First-principles data

α-Ga2O3 (space group R-3c) by r2SCAN + Boltzmann transport (3- and 4-phonon and isotope scattering) (remark: not checked against measurements) => lattice thermal conductivity at 300 K (perpendicular to c) 16.0 W/(m K), lattice thermal conductivity at 300 K (along c) 17.0 W/(m K); vs measured: Ga2O3 (β, C2/m): thermal conductivity = 21 W/(m K)
regular gallium-oxygen bond near the interface of amorphous Al2O3 on amorphous InGaZnO4, 1.1 Å into the amorphous InGaZnO4 from interface 2, total charge 0, reaction: Ga-O + H2 → Ga-H + H-O by r2SCAN+rVV10 + transition-state theory with a kT/h prefactor (remark: one path at one site in one model; may include a change elsewhere in the stack; the bonds that change differ from those named; not checked against measurements) => log10 of the zero-point-corrected forward rate per second (at 125 °C) 5.9, log10 of the zero-point-corrected forward rate per second (at 400 °C) 9.0
the Σ73 (661)[1-10] symmetric tilt grain boundary in fcc Al by PBEsol (remark: not checked against measurements) => work of separation 1.89 J/m²
periodic (101) heterostructure of rutile-structured TiO2 and SiO2, period of 2 + 2 cation planes, zero-stress cell, P21/c symmetry, axes of the ideal rutile cell, single domain, constant strain, T = 0 K by PBEsol (remark: the same calculation in r2SCAN+rVV10 missed its lab check; undoped rutile TiO2 comes out much too soft) => mean static permittivity 30.0, static permittivity normal to the layers 24.0, static permittivity along a 28.4, static permittivity along b 40.0, static permittivity along c 21.8
wurtzite CoO(0001) with 5.7 bridging OH per nm² (a model of cobalt's native oxide) versus amorphous SiO2 with 4.1 OH per nm², initial uptake of HfCl4 after the inhibitor butanethiol (100 Pa; a layer with a one-molecule gap in each cell wherever it stays), 10 Pa precursor partial pressure by transition-state theory on rev-vdW-DF2//r2SCAN+rVV10 (no better than guessing on published processes) (remark: this method missed its lab check on sticking probabilities; first steps on ideal surfaces, not a film's selectivity; one patch of a glass that a learned potential made; the slab has a lower form; this approach missed its lab check on selectivity; this method nearly closes the oxide's gap; uptake on oxidised Co is rough) => log10 of the uptake rate on oxidised Co over that on SiO2 (150 °C) -10.5, log10 of the uptake rate on oxidised Co over that on SiO2 (250 °C) -9.0, log10 of the uptake rate on oxidised Co over that on SiO2 (350 °C) -7.6
isolated P⁰–Cr⁰ atom pair, lowest-energy electronic solution found, classical scattering integral over the repulsive part of the pair potential, Cr impact on P at rest, energy as E_lab by scalar-relativistic r2SCAN (remark: not checked against measurements) => nuclear stopping cross section (at 268 eV) 382 eV Å², nuclear stopping cross section (at 804 eV) 689 eV Å², nuclear stopping cross section (at 2679 eV) 1080 eV Å², nuclear stopping cross section (at 8036 eV) 1460 eV Å²
insertion VOCl3(g) + SiH2(g) → VO(SiH2Cl)Cl2(g) by ωB97X-D3(BJ) (remark: a species has a lower, rearranged form) => V-Cl distance (broken bond, in the product) 3.64 Å, V-Cl Mayer bond order (broken bond, in the product) 0.04, V-Si distance (new bond in the product) 2.43 Å, V-Si Mayer bond order (new bond in the product) 0.88, Si-Cl distance (new bond in the product) 2.04 Å, Si-Cl Mayer bond order (new bond in the product) 1.16
gas-phase abstraction Ir(acac)(cod) + OH → Ir(cyclo[CH2CH2CHCHCH2CHCHCH])(acac) + H2O, acac: acetylacetonate, cod: 1,5-cyclooctadiene by ωB97X-D3(BJ) => Hirshfeld charge on the Ir in the first product 0.20 e, O-H distance (new bond in the second product) 0.96 Å, O-H Mayer bond order (new bond in the second product) 1.00, Hirshfeld charge on the O in the second product -0.33 e
(001)Si/SiO2 structure (model no. 3), Si atom (bonded to 4 Si at 2.35 to 2.57 Å; 2.1 Å from the defect's centre; 7.7 Å into the Si from the interface) at a Si vacancy (charge -2; 8.8 Å into the Si from the interface) in a stack by HSE06 ΔSCF (remark: atoms' shifts narrowly missed their lab check; one small model of the interface; the carrier is trapped on other atoms nearby; the frozen core made Si's shifts 12% too large in test molecules) => core-level Si 2p binding-energy shift (relative to the mean line inside the Si without the defect) -0.90 eV
CH2FO → CH2F + O (gas phase), parent molecule: fluoromethoxy radical by r2SCAN-D4//ωB97X-D3(BJ) (remark: not checked against measurements) => bond dissociation energy at 0 K 4.47 eV
SiZr2 (space group I4/mcm, tetragonal), Zr-site vacancy by PBEsol (remark: the same calculation in r2SCAN missed its lab check on diffusion in compounds) => migration barrier (in the basal plane) 1.64 eV, activation energy of diffusion, formation plus migration (in the basal plane, stoichiometric crystal at 300 °C) 5.52 eV, migration barrier (along c) 1.64 eV, activation energy of diffusion, formation plus migration (along c, stoichiometric crystal at 300 °C) 5.52 eV
periodic (100) heterostructure of rutile-structured TiO2 and SnO2, 3/1 cation-layer stacking, stress-free by r2SCAN+rVV10 (remark: not checked against measurements) => energy relative to 0.75 rutile TiO2 + 0.25 rutile SnO2 47.7 meV per formula unit
2×1 reconstruction of the clean Ge(001) surface, reaction PH3(g) → PH2* + H* (dissociative adsorption) at the two atoms of one dimer (bare Ge and bare Ge), surface cell area 2.56 nm² by r2SCAN+rVV10 => P-Ge distance at the transition state (a bond that the reaction forms) 2.36 Å, H-Ge distance at the transition state (a bond that the reaction forms) 1.94 Å, P-H distance at the transition state (a bond that the reaction breaks) 1.64 Å, lower bound on the transition state's imaginary frequency 885 cm-1
gas-phase EI fragmentation SF6 + e⁻ → [SF5]⁺ + F + 2e⁻ by CCSD(T)//ωB97X-D3(BJ) (remark: not checked against measurements) => thermochemical threshold energy at 0 K 14.03 eV
unsupported 5-cation-layer ZrO2 (101) slab cleaved from the tetragonal P42/nmc phase, indexed with a = 3.6 Å, b = 3.6 Å, c = 5.2 Å, coverage of 4 HF per 45 Å² on each surface by r2SCAN+rVV10 (remark: not checked against measurements) => effective coordination number in cation layer 1 (counted from the surface, mean of both faces) 5.95, effective coordination number in cation layer 2 (counted from the surface, mean of both faces) 6.5, effective coordination number in cation layer 3 (counted from the surface, mean of both faces) 6.5
Hf0.5Zr0.5O2, polar orthorhombic phase (Pca21), (001) film with εxx = εyy = +1% in the film plane, one quasirandom Hf16Zr16O64 supercell, monodomain, index 1 for the long axis, index 3 for the polarization direction relative to fluorite by LDA (remark: not checked against measurements) => elastic constant C44 90 GPa, elastic constant C55 92 GPa, elastic constant C66 129 GPa
doubly H-occupied O vacancy in amorphous gallium zinc oxide (Ga/Zn = 2/1), 8 sampled electron trap sites, EF at the CBM by r2SCAN (remark: a learned potential made the glass; not checked against measurements) => share of sites whose stable charge is +2 75 %, share of sites whose stable charge is 0 25 %
amorphous indium-zinc oxide (2:1 In:Zn), In atom (neighbours O at 2.06, 2.07, 2.10, 2.10 and 2.33 Å; H at 2.29 Å; nearest metal Zn at 3.19 Å; 2.17 Å from the defect) at an O vacancy holding two H (charge +1; as two H on metals; the missing O was bonded to 3 In and 1 Zn; nearest metals In at 2.2 Å, In at 2.2 Å, In at 2.5 Å, Zn at 2.6 Å and In at 3.3 Å) by HSE06 on r2SCAN geometries (remark: a learned potential made the glass; the structure isn't a minimum in HSE06; this method's Ga and In couplings were 30 to 70% too small in two measured radicals; the isotropic part lacks core polarization; this form is never the stable one in HSE06) => isotropic ¹¹⁵In hyperfine coupling -107 MHz, principal ¹¹⁵In hyperfine value (smallest in size) -94.0 MHz, principal ¹¹⁵In hyperfine value (middle in size) -112 MHz, principal ¹¹⁵In hyperfine value (largest in size) -113 MHz
the aqueous reaction HF + SiCl(OSiH3)3 → HCl + SiF(OSiH3)3, undissociated molecules at 1 mol/L in pure water, no explicit solvent by ωB97M-V/SMD//B3LYP-D4 (remark: checked against only a few measurements; the continuum hydrates HF too weakly) => Gibbs energy of reaction at 25 °C -41.6 kJ/mol, electronic energy of reaction -39.8 kJ/mol
anatase TiO2 with 2 Ga for Ti and 1 W for Ti in 8 formula units, lowest arrangement found, stress-free, space group Cm, the ideal anatase cell's axes a ≤ b, single domain at 0 K and fixed strain by r2SCAN+rVV10 with PBEsol's Born charges and ε∞ (remark: this method missed its lab check) => mean static permittivity 33.8, static permittivity along a 38.4, static permittivity along b 42.0, static permittivity along c 21.1
underdense amorphous InGaZnO4 of density 4.75 g/cm³, O atom (neighbours Zn at 1.99 Å (which has 3 O), Zn at 2.05 Å (3 O), In at 2.16 Å (5 O), In at 2.17 Å (5 O); 2.8 Å from the defect) at an O vacancy (charge 0; the missing O was bonded to 1 In and 3 Zn; nearest metals Zn at 1.6 Å, In at 1.6 Å, Zn at 2.3 Å, Zn at 3.0 Å and Zn at 3.1 Å) by HSE06 ΔSCF on r2SCAN geometries (remark: not checked against measurements; a learned potential made the glass; includes a lasting rearrangement of the glass) => core-level O 1s binding-energy shift (relative to its element's mean in the defect-free film) 0.13 eV
isolated V⁰–As⁰ atom pair, energies in the center-of-mass system, classical scattering by the repulsive branch of the lowest state identified by scalar-relativistic MP2 (remark: not checked against measurements) => momentum-transfer cross section (at 100 eV) 3.75 Å², momentum-transfer cross section (at 300 eV) 2.29 Å², momentum-transfer cross section (at 1000 eV) 1.15 Å², momentum-transfer cross section (at 3000 eV) 0.583 Å²
gaseous CoCp(PH3), name: (cyclopentadienyl)(phosphine)cobalt by binary-encounter-Bethe (BEB) theory on Hartree-Fock orbitals with an ωB97M-V threshold (remark: not checked against measurements; Hartree-Fock's electronic state may differ from DFT's) => electron-impact ionization rate coefficient (Maxwellian electrons, kT = 2 eV) 1.2e-15 m³/s, electron-impact ionization rate coefficient (Maxwellian electrons, kT = 3 eV) 6.4e-15 m³/s, electron-impact ionization rate coefficient (Maxwellian electrons, kT = 5 eV) 3.1e-14 m³/s, electron-impact ionization rate coefficient (Maxwellian electrons, kT = 10 eV) 1.4e-13 m³/s
Pbcn-phase HfO2 supercell with substitutional doping of 12.5 Ta per 100 cations and 6.25 N per 100 anions, zero pressure, one Hf28Ta4O60N4 SQS by HSE06 on r2SCAN+rVV10 geometries (remark: not checked against measurements) => highest filled level relative to the polar Pca21 phase's (aligned at the anions) -0.23 eV, lowest empty level relative to the polar Pca21 phase's (aligned at the anions) 0.27 eV
amorphous Si40O70 (SiOₓ, x = 1.75), reaction Si-O + NH3 → Si-NH2 + H-O of one molecule with one Si-O bond, scission of a representative 1.61 Å bond, with 4 O around the attacked silicon and 2 Si subtending 142° at the leaving oxygen by r2SCAN on r2SCAN+rVV10 geometries (remark: not checked against measurements; the glass is a bond-switching model; other bonds change too) => energy of the molecule beside the bond before it reacts (relative to the free gas and the empty glass) -0.29 eV
free-standing HfO2 slab (parent phase: polar orthorhombic Pca21, orientation: (001), cation layers: 12), P ∥ c, 2 H2O(ads) per face and 1 H⁺ transferred (+ face → − face) per 26 Å² cell by r2SCAN+rVV10 (remark: not checked against measurements; rough, as the bare film leaves this phase) => energy change from the bare film (per cell, taking up H2O, negative if favorable) -7.566 eV
Al3N4Y (space group Cm, monoclinic), S-on-N substitution, ordered alloy, Wyckoff position 2a, coordinated by 4 Al at an average distance of 2.02 Å by HSE06 => distance from the S atom to its nearest neighbour, Al (charge +1) 2.33 Å, displacement of the S atom from the lattice site (charge +1) 0.07 Å
the gas-phase dissociation InMe2(NH2) → InMe2 + NH2 by r2SCAN-D4//ωB97X-D3(BJ) (remark: not checked against measurements) => bond dissociation energy at 0 K 3.04 eV
SH⁻ formation from Al(SH)3 by gas-phase DEA with loss of neutral Al(SH)2 by ωB97M-V//ωB97X-D3(BJ) (remark: not checked against measurements) => thermochemical threshold energy at 0 K 1.75 eV
gas-phase dissociative ionization e⁻ + AlF3(PMe3) → AlF2(PMe3) + F⁺ + 2 e⁻ by r2SCAN-D4//ωB97X-D3(BJ) (remark: not checked against measurements) => thermochemical threshold energy at 0 K 24.46 eV
a-HfO2/a-InGa3Zn2O8 interface with a nearby oxygen vacancy, site in the amorphous HfO2 film, 0.2 Å off interface 1, bonds to 2 hafnium and 1 indium by HSE06 (remark: one site in one model) => net spin moment (charge state +2) 0.00 μB, shortest distance across the vacancy, Hf-In (charge state +2) 3.37 Å
S vacancy near the interface of an amorphous SiO2 layer on a MoS2 monolayer, distance to interface 1 = 1.5 Å, in 1L-MoS2 by TASK (remark: one site in one model; one charge is only metastable; a nearby site is lower; a lower state of another sort isn't counted; includes a wider rearrangement of the stack; a broken-symmetry spin state; the same calculation in HSE06 missed its lab check) => transition level above valence band of monolayer MoS2 (-1/-2) 2.14 eV